With G0W0@ωB97X-D3(BJ)//ωB97X-D3(BJ), we obtain for gaseous SiFClI (name: chlorofluoroiodosilyl radical) (remark: not checked against measurements) a binding energy of occupied level 1 (counted from the highest, with levels of like energy grouped) of 9.2 eV, a binding energy of occupied level 2 (counted from the highest, with levels of like energy grouped) of 10.6 eV, a binding energy of occupied level 3 (counted from the highest, with levels of like energy grouped) of 10.8 eV, a binding energy of occupied level 4 (counted from the highest, with levels of like energy grouped) of 12.4 eV, a binding energy of occupied level 5 (counted from the highest, with levels of like energy grouped) of 12.8 eV and a binding energy of occupied level 6 (counted from the highest, with levels of like energy grouped) of 13.1 eV.
Calculations on the band of the symmetric C-H stretch of CH3 bonded to C (2 modes per cell) at the reacting site after the step O-H* + Ru(EtCp)(dmpd) → O-Ru(dmpd)* + EtCpH (dmpd = 2,4-dimethylpentadienyl) on hydroxylated α-cristobalite SiO2(101) (single silanols, 4.9 OH/nm²) (1.6 nm² surface cell) with r²SCAN+rVV10 (remark: such values missed their lab check in r2SCAN+rVV10; the product may have lower forms) yield a harmonic wavenumber (intensity-weighted mean) of 3009 cm-1, an anharmonic wavenumber (Morse estimate) of 2881 cm-1 and a harmonic wavenumber with D in place of H of 2164 cm-1.
Calculations on a random atom in amorphous 2:3:1 indium-gallium-zinc oxide (no defects) with LAK ΔSCF on r²SCAN geometries (remark: not checked against measurements; a learned potential made the glass) yield a core-level O 1s binding-energy shift (relative to its element's mean in the defect-free film, mean over the 3 sites where it's bonded to 1 In, 1 Ga and 1 Zn) of 0.09 eV, a core-level Zn 2p binding-energy shift (relative to its element's mean in the defect-free film, mean over 16 sites) of 0.11 eV, a core-level Zn 2p binding-energy shift (relative to its element's mean in the defect-free film, lowest of 16 sites) of -0.24 eV, a core-level Zn 2p binding-energy shift (relative to its element's mean in the defect-free film, highest of 16 sites) of 0.42 eV, a scatter (1σ) of the core-level Zn 2p binding-energy shift (over 16 sites) of 0.17 eV and a core-level Zn 2p binding-energy shift (relative to its element's mean in the defect-free film, mean over the 12 sites where it's bonded to 4 O) of 0.10 eV.
With PBEsol (partly with r²SCAN force constants) + T-matrix and Boltzmann transport, we obtain for interstitial Al (Al_i) in cubic BP (q = +2, S = 1/2, n_def = 1 × 10²⁰ cm⁻³, no scattering by free electrons or holes) (remark: the same calculation in r2SCAN missed its lab check on dopants that give free carriers; leaves out scattering by the defect's spin or reorientation; from a small supercell, whose images affect the defect strongly; sensitive to a small gap between the defect's levels) a lattice thermal conductivity at 300 K (free paths limited by boundaries to 20 nm) of 24.6 W/(m K), a lattice thermal conductivity at 300 K (free paths limited by boundaries to 100 nm) of 54.0 W/(m K) and a lattice thermal conductivity at 300 K (free paths limited by boundaries to 1000 nm) of 111 W/(m K).